First-principles data

Pt$_5$Zn$_6$ (Immm), neutral Pt-on-Zn antisite (12-fold site), supercell size: 33 atoms, chemical potential limit: Zn-rich by HSE06 (remark: doubtful: it includes the strain energy of another functional's geometry) => formation enthalpy 2.66 eV
BCaPt$_3$ (Pm), neutral B-on-Pt antisite (12-fold site), vs. pure elements, 30 atoms/cell by HSE06 (remark: doubtful: it includes the strain energy of another functional's geometry) => formation enthalpy 2.59 eV
ScZn$_2$ (P-62m), neutral Zn vacancy defect (next to 3 Sc and 6 Zn), supercell size: 27 atoms, chemical potential limit: Sc-rich by r²SCAN => formation enthalpy 0.65 eV
Cu$_3$FrS$_2$ (P-3m1), neutral Cu self-interstitial, vs. pure elements, 36 atoms/cell by HSE06 (remark: doubtful: it includes the strain energy of another functional's geometry) => formation enthalpy 2.24 eV
Ge$_3$Si$_5$ (I-42m), neutral Si vacancy defect (next to 3 Ge and 1 Si), supercell size: 64 atoms, chemical potential limit: Ge-rich by r²SCAN (remark: doubtful) => formation enthalpy 3.42 eV
InRh$_5$Sc$_4$ (P4/mmm), neutral Rh vacancy defect (next to 6 Rh and 8 Sc), vs. pure elements, 40 atoms/cell by r²SCAN => formation enthalpy 2.71 eV
Mg$_{11}$PtSr (P-1), neutral Pt-on-Mg antisite (next to 8 Mg and 2 Pt), vs. pure elements, 26 atoms/cell by r²SCAN => formation enthalpy -1.69 eV
BaCu$_2$GaSe$_4$ (I-42m), neutral Ga-on-Se antisite, vs. pure elements, 32 atoms/cell by SevenNet-l3i5 (machine-learned potential) => formation enthalpy 1.24 eV
AlGa$_3$N$_4$ (Fmm2), neutral Al-on-Ga antisite (site 1 of 3), vs. pure elements, 32 atoms/cell by HSE06 => formation enthalpy -1.86 eV
CuPt$_2$ (P3m1), neutral Pt vacancy defect (site 1 of 4), supercell size: 36 atoms, chemical potential limit: Pt-rich by PBEsol => formation enthalpy 1.51 eV
AsIn$_4$P$_3$ (Pm), neutral In vacancy defect (site 8 of 8), vs. pure elements, 32 atoms/cell by PBEsol => formation enthalpy 3.54 eV
AsIn$_5$P$_2$Sb$_2$ (Cm), neutral H interstitial defect, vs. pure elements, 30 atoms/cell by PBEsol (remark: doubtful: it includes the strain energy of another functional's geometry) => formation enthalpy 1.11 eV
Cu$_3$In$_7$ (Im-3m), neutral Cu-on-In antisite (4-fold site), supercell size: 40 atoms, chemical potential limit: Cu-rich by PBEsol => formation enthalpy 0.66 eV
AgPd$_4$ (R-3m), neutral Ag vacancy defect, supercell size: 35 atoms, chemical potential limit: Pd-rich by PET-MAD-S 1.6 (machine-learned potential) => formation enthalpy 1.09 eV
Mo$_4$SSe$_6$Te (Pm), neutral Mo vacancy defect (site 3 of 4), vs. pure elements, 24 atoms/cell by PET-OMAD-S+D3(BJ) (machine-learned potential) (remark: doubtful: the cell, or its vacuum, may be too small for this result) => formation enthalpy 3.92 eV
In3P2As (Pm), neutral In-on-As antisite (site 2 of 2), 24-atom cell, from the pure elements by PET-MAD-S 1.6 (machine-learned potential) => formation enthalpy 2.53 eV
CsCuLa$_2$Se$_4$ (Cmcm), neutral Cs vacancy defect, vs. pure elements, 32 atoms/cell by PBEsol => formation enthalpy 3.21 eV
Cu$_2$GeS$_2$Te$_2$Zn (Fmm2), neutral Ge vacancy defect, vs. pure elements, 32 atoms/cell by WC (remark: doubtful: it includes the strain energy of another functional's geometry) => formation enthalpy 1.50 eV
TiNi6Ge (P4/mmm), neutral Ge vacancy, 32-atom cell, from the pure elements by MS-B86bl (remark: doubtful: it includes the strain energy of another functional's geometry) => formation enthalpy 3.11 eV
Sc$_8$Te (P-62m), neutral C interstitial defect, supercell size: 27 atoms, chemical potential limit: Te-rich by r²SCAN+SOC (remark: doubtful: it includes the strain energy of another functional's geometry) => formation enthalpy -1.63 eV
dhcp aluminium, neutral vacancy (site 2 of 2), vs. pure elements, 36 atoms/cell by PBEsol => formation enthalpy 0.82 eV
AlHf$_2$Nb (P4/mmm), neutral Al-on-Hf antisite, vs. pure elements, 32 atoms/cell by optPBE-vdW (remark: doubtful: it includes the strain energy of another functional's geometry) => formation enthalpy -0.50 eV
HfO$_8$Ti$_2$W (C2/m), neutral W-on-Ti antisite, vs. pure elements, 36 atoms/cell by PBEsol (remark: doubtful: it relaxed to a cell whose proportions differ from the given one's by over 8%) => formation enthalpy 4.15 eV
In$_{12}$ScSr$_3$ (P4/mmm), neutral In-on-Sr antisite (site 1 of 2), vs. pure elements, 32 atoms/cell by PET-OMat-S (machine-learned potential) => formation enthalpy 1.30 eV